Simulation summary

C in Fd-3m, N_C, M_tot = 0 μ_B at q = +1, M_tot = 1 μ_B at q = 0
functional: DFT (r2SCAN)
remark: such energies were too low in their lab check
vertical emission energy if radiative (electron capture at charge +1): 0.44 eV
vertical photoionization energy (electron release from charge 0): 2.78 eV
vertical emission energy if radiative (hole capture at charge 0): 1.58 eV
vertical photoionization energy (hole release from charge +1): 3.91 eV

gaseous SbCl2(OiPr), name: dichloro(isopropoxo)antimony
functional: ωB97M-V//ωB97X-D3(BJ)
remark: not checked against measurements; the ion is at best metastable
adiabatic ionization energy: 9.52 eV

cubic Dy2O3, Re_Dy, 8a site, CN = 6 (O), d_avg = 2.28 Å
functional: hybrid DFT (HSE06)
remark: spin-orbit coupling matters here, and is left out; less sure for a partly filled d or f shell; the host's gap may be too narrow
transition level above valence band (+4/+3): 1.00 eV
transition level below conduction band (+4/+3): 4.46 eV
transition level above valence band (+3/+2): 1.76 eV
transition level below conduction band (+3/+2): 3.70 eV
transition level above valence band (+2/+1): 2.35 eV
transition level below conduction band (+2/+1): 3.11 eV

amorphous 1:3:2 indium-gallium-zinc oxide, H atom (of a hydroxyl; nearest O at 0.993 and 1.56 Å; its O has Zn at 1.91 Å (which has 4 O), Zn at 2.01 Å (4 O), Zn at 2.09 Å (5 O)) at interstitial H (charge +1; as a hydroxyl; nearest metals Ga at 2.3 Å, Zn at 2.4 Å, Zn at 2.4 Å, Ga at 2.7 Å and Zn at 2.7 Å)
functional: LAK on r²SCAN geometries
remark: such values missed their lab check, which had only other elements; a learned potential made the glass
quadrupole coupling C_Q of ²H: 0.193 MHz
field-gradient asymmetry η: 0.08

near-interfacial oxygen vacancy in the HfO2/GaN(0001) system, 0.8 Å into the amorphous HfO2 from interface 1, the Ga face, (0001), of GaN against HfO2, total charge +1, reaction: H in the O vacancy → the vacancy + H on a nearby anion
functional: r²SCAN + harmonic transition-state theory
remark: one path at one site in one model; only H's modes are counted; no tunnelling; not checked against measurements
kinetic isotope effect on the forward rate, hydrogen over deuterium (at 125 °C): 1.7
kinetic isotope effect on the forward rate, hydrogen over deuterium (at 400 °C): 1.5

adsorbate-free Si0.5Ge0.5(100)-p(2×2) (buckled dimers), etch step (*GeI)(*Si)2SiI → (*Si)2SiI2 + *Ge (I moving from its neighbour; once the site has reacted with 1 I2), periodic slab with a lateral area of 1.22 nm²
functional: r²SCAN+rVV10
remark: not checked against measurements; one random arrangement of the alloy; other bonds change too
reaction energy (to the product, at the best site found): 2.83 eV

Pd2Si in P-62m, He migration by the interstitial mechanism
functional: RPBE on rescaled r²SCAN geometries
remark: not checked against measurements
migration barrier for diffusion within the (001) plane (without zero-point energy): 1.72 eV
migration barrier for diffusion within the (001) plane (with zero-point energy from r2SCAN): 1.73 eV

reaction SiH3CH3* → CH3* + SiH3* on Si-terminated PtSi(011) (axes b < a < c) precovered with 5.1 F per nm², simulation cell of 1.58 nm² in the surface plane
functional: harmonic transition-state theory on RPBE//rev-vdW-DF2
remark: the surface itself rearranges; the layer rearranges into a higher form than its reference, and a lower one may exist
log10 of the backward rate constant in s⁻¹ (300 °C, per site at unit coverages): -5.9

OH-terminated m-HfO2(001) (7.6 bridging OH nm⁻²), Zr atom (in C9H17N2Zr; bonded to H, 2 N and 6 C, and to 3 O of the surface) of the adsorbed product of the step O-H* + ZrCp(NMe2)3 → O-Zr(C5H5)(NMe2)2* + HNMe2, adsorbed at an areal density of 0.95/nm²
functional: PBEsol ΔSCF on r²SCAN+rVV10 geometries
remark: not checked against measurements; the product may have lower forms; less sure for a transition metal in a compound
core-level Zr 3d5/2 binding-energy shift (relative to Zr bonded to 3 N and 5 C in gaseous ZrCp(NMe2)3): 0.96 eV

polar orthorhombic (Pca21) Hf0.5Zr0.5O2 with uncompensated vacancies on 3.12% of the O sites, (111) film at 0% biaxial strain, one quasi-random Hf16Zr16O62 cell, uniform polarization reversal with the polar and spacer layers swapping roles
functional: HSE06 on r²SCAN+rVV10 geometries
calculated band gap (at the transition state): 2.00 eV

loss of one H atom from adsorbed H2O to the Mo(321) surface, leaving OH* and H*, at a N(CH3)2 precoverage of 3.6 per nm², simulation cell of 1.11 nm² in the surface plane
functional: harmonic transition-state theory on rev-vdW-DF2
remark: this method missed its lab check on clean surfaces' barriers
log10 of the forward rate constant in s⁻¹ (200 °C): 11.3
log10 of the forward rate constant in s⁻¹ (300 °C): 11.6
log10 of the forward rate constant in s⁻¹ (400 °C): 11.8
log10 of the backward rate constant in s⁻¹ (300 °C, per site at unit coverages): -4.5

amorphous Ga2O3, Ga atom (bonded to 5 O; 3.27 Å from the defect) at an O vacancy (charge +2; the missing O was bonded to 3 Ga; nearest metals Ga at 1.7 Å, Ga at 2.0 Å, Ga at 2.8 Å, Ga at 3.3 Å and Ga at 3.3 Å)
functional: DFT (r2SCAN)
remark: not checked against measurements; a learned potential made the glass; includes a lasting rearrangement of the glass; without the cell's charged background, about 0.2 eV higher per unit of positive charge; with the core hole its sign may differ
initial-state Ga 1s binding-energy shift (relative to its element's mean in the defect-free film): 0.37 eV
initial-state Ga 1s binding-energy shift (relative to the same atom without the defect): 0.35 eV

substitutional H atom in the top layer of Ru(10-11), vacancy formation included, H at the side of the vacancy
functional: rev-vdW-DF2
height of H above the clean surface's top atoms: 1.03 Å
displacement of H from the lattice site: 2.24 Å
distance from H to the nearest Ru: 1.78 Å
Bader charge of H: -0.24 e
largest displacement of a host atom: 0.06 Å

wurtzite GaN in P63mc, Mn_Ga-V_Ga complex, charge +2, spin 5/2, about Cs symmetry, nucleus: N with 3 Ga at 1.93 to 1.94 Å, 5.13 Å from the atom with the most spin
functional: hybrid DFT (HSE06)
remark: a state with opposed spins is lower; the ground state is unsure
net p spin on the atom (in its PAW sphere): 0.549 electrons

Ti3SiC2 in P63/mmc, Mg migration by the vacancy mechanism, on Si's site, paired with a vacancy of Si
functional: DFT (r2SCAN)
magnetic moment of Mg (in the lowest state): 0 μB
relaxation volume (in the lowest state): 7.1 Å³
shortest Mg-Ti distance (in the lowest state): 2.77 Å
shortest Mg-Si distance (in the lowest state): 2.93 Å

amorphous 3:1:2 indium-gallium-zinc oxide, In atom (bonded to 6 O; 3.60 Å from the defect) at interstitial H (charge -1; as H on metal; nearest metals Zn at 1.7 Å, In at 1.8 Å, In at 2.8 Å, In at 2.8 Å and Ga at 3.4 Å)
functional: HSE06 on r²SCAN geometries
remark: such values missed their lab check, which had only other elements; a learned potential made the glass; usually not the lowest form at this charge; the sign means little, as η is near 1
quadrupole coupling C_Q of ¹¹⁵In: -199 MHz

(0001) surface of β-Si3N4 terminated by OH (6.0 nm⁻²) and NH (6.0 nm⁻²), etch step (*N)2(*NH)Si(OH) + HF(g) + H2O(g) → (*N)(*NH)SiF(OH) + *NH + H2O(g) (HF breaking the Si-N back bond (to *N), with H2O as the proton's relay), periodic slab with a lateral area of 1.50 nm²
functional: RPBE//r²SCAN+rVV10
remark: not checked against measurements; a better way to the gas may need less; the surface is metastable, as it has a lower form
desorption energy of the gaseous product: 0.18 eV

Ga-Zn-O in the amorphous phase (Ga:Zn at. ratio 2:1), O atom (of a hydroxyl; neighbours Ga at 1.89 Å (which has 4 O), Zn at 2.15 Å (4 O), Zn at 2.15 Å (5 O); H at 0.977 Å; 0.98 Å from the defect) at interstitial H (charge +1; as a hydroxyl; nearest metals Ga at 2.3 Å, Zn at 2.6 Å, Zn at 2.6 Å, Ga at 3.1 Å and Zn at 3.1 Å)
functional: HSE06 ΔSCF on r²SCAN geometries
remark: a learned potential made the glass; without the cell's charged background, about 0.2 eV higher per unit of positive charge
core-level O 1s binding-energy shift (relative to its element's mean in the defect-free film): 1.83 eV

amorphous Ga-Zn oxide (Ga:Zn = 5:1), Ga atom (with a share of the trapped electrons; neighbours O at 1.84, 1.93 and 2.10 Å; nearest metal Ga at 2.49 Å; 1.67 Å from the defect) at an O vacancy (charge 0; the missing O was bonded to 3 Ga; nearest metals Ga at 1.2 Å, Ga at 1.7 Å, Ga at 2.6 Å, Ga at 3.1 Å and Ga at 3.1 Å)
functional: DFT (r2SCAN)
remark: a learned potential made the glass; includes a lasting rearrangement of the glass
gain of s electrons in the atom's sphere (relative to the same atom without the defect): 0.12

alpha-Al2O3, Os_Al, charge +3, spin 1, about C1 symmetry, nucleus: O with 1 Os at 1.84 Å and 3 Al at 1.94 to 2.19 Å, 1.84 Å from the atom with the most spin
functional: DD-PBE0 on HSE06 geometries
isotropic ¹⁷O hyperfine coupling a: -4.46 MHz
axial ¹⁷O hyperfine coupling b (A∥ = a + 2b): -10.8 MHz
quadrupole coupling eQVzz/h of ¹⁷O: 3.66 MHz
net spin on the atom (in its Voronoi cell): 0.116 electrons

NiSi in Pnma, pair of substitutional aluminum atoms on the Si sublattice, MnP-type structure, 96-site supercell, pair separation 2.98 Å, lattice-site separation 3.16 Å, 2 shared host neighbors
functional: RPBE on rescaled r²SCAN geometries
remark: not checked against measurements
binding energy (positive if they attract): 0.014 eV

Pt/Al(111) (single adatom, 1.5% biaxial compression)
functional: RPBE
remark: not checked against measurements
hopping diffusion barrier in the easiest direction: 0.103 eV
barrier for exchange with a surface atom: 0.502 eV

BN in F-43m, O on N's site next to a vacancy of N, charge +1, spin 1/2, about Cs symmetry, nucleus: B with 4 N at 1.54 to 1.57 Å, 2.3 Å from the atom with the most spin, mean of 2 alike
functional: r²SCAN on HSE06 geometries
remark: this charge is never the stable one
quadrupole coupling eQVzz/h of ¹¹B: 0.21 MHz
net spin on the atom (in its Voronoi cell): 0.010 electrons

rutile SnO2 in P42/mnm, Bi_Sn, energetically preferred configuration in each charge state
functional: DFT (r2SCAN)
remark: not checked against measurements
transition level above valence band (0/-1): 1.72 eV
pressure coefficient of the transition level's height above the valence band (0/-1): 39 meV/GPa
pressure coefficient of the transition level's depth below the conduction band (0/-1): 15 meV/GPa

clean (111) surface of iridium, N atom (bonded to 2 H and C, and to Ir of the surface) of intact adsorbed MeNH2, adsorbed at an areal density of 0.98/nm²
functional: r²SCAN ΔSCF on r²SCAN+rVV10 geometries
remark: not checked against measurements
core-level N 1s binding-energy shift (relative to N bonded to 2 H and C in gaseous MeNH2, after adding the adsorbate-free surface's work function): 0.41 eV
initial-state part of the N 1s shift (relative to N bonded to 2 H and C in gaseous MeNH2, after adding the adsorbate-free surface's work function): 3.81 eV
final-state (screening) part of the N 1s shift (relative to N bonded to 2 H and C in gaseous MeNH2, after adding the adsorbate-free surface's work function): -3.40 eV

gas-phase dissociation PtMe2(PMe3)⁻ → PtMe(PMe3)⁻ + CH3
functional: ωB97M-V//ωB97X-D3(BJ)
remark: not checked against measurements
dissociation energy at 0 K: 1.18 eV

isolated Nb atom on a suspended pristine 1T-PtS2 monolayer
functional: r²SCAN+rVV10
remark: this method missed its lab check; at its deepest site the atom has taken the place of one Pt, which it pushed off
binding energy (at its deepest site, against the free atom, positive if bound): 6.42 eV
energy relative to bulk Nb (at its deepest site): 0.34 eV

otherwise H-terminated Si(110), band of the antisymmetric deformation of GeH3 bonded to Si (4 modes per cell) at the reacting site after the step Ge2H6(g) → GeH3* + GeH3* (at two top atoms that face each other across a trough (bare Si and bare Si)), lateral cell size 1.3 nm²
functional: DFT (PBEsol)
remark: not checked against measurements; the product may have lower forms; rough, from few k-points
infrared intensity (per cell, summed over both in-plane directions): 220 km/mol

aqueous oxidation of the Si-Si bond of SiH2-SiH2 in the ring SiH2(SiH2)4 (a cluster model of amorphous silicon) by H2O2, 3 additional explicit water molecules, 1 M etchant, stepwise oxidation
functional: LC-ωPBE-D3(BJ)/SMD//B3LYP-D4
remark: this method missed its lab check
Gibbs energy of the reactant complex relative to the separated reactants (25 °C): 29.8 kJ/mol
Gibbs energy of the intermediate relative to the separated reactants (adduct, 25 °C): 102.5 kJ/mol
Gibbs energy of the second transition state relative to the separated reactants (Si-O forms, Si-Si breaks, O-O breaks and H transfer, 25 °C): 153.4 kJ/mol
Gibbs energy of the product complex relative to the separated reactants (25 °C): -456.9 kJ/mol

wurtzite AlN in P63mc, Zr_Al-N_i complex, charge +1, spin 1/2, about C1 symmetry, nucleus: Zr with 6 N at 2.03 to 2.66 Å, part of the defect, 2.06 Å from the atom with the most spin
functional: PBEsol on HSE06 geometries
remark: the isotropic part lacks core polarization
axial ⁹¹Zr hyperfine coupling b (A∥ = a + 2b): -3.14 MHz

GaAl3P4 in P-43m, Pb on Al's site, an ordered alloy
functional: hybrid DFT (HSE06)
remark: a lower state may be missing; this method missed its lab check on levels
emission width at 300 K (hole capture at charge 0): 0.30 eV

amorphous 10:1:1 indium-gallium-zinc oxide, O atom (bonded to 3 In and 1 Zn; 2.93 Å from the defect) at an O vacancy (charge 0; the missing O was bonded to 4 In; nearest metals In at 1.4 Å, In at 2.1 Å, In at 2.2 Å, In at 2.5 Å and In at 3.8 Å)
functional: DFT (r2SCAN)
remark: not checked against measurements; a learned potential made the glass; it may ionize in a larger cell; with the core hole its sign may differ
initial-state O 1s binding-energy shift (relative to its element's mean in the defect-free film): 0.70 eV
initial-state O 1s binding-energy shift (relative to the same atom without the defect): 0.26 eV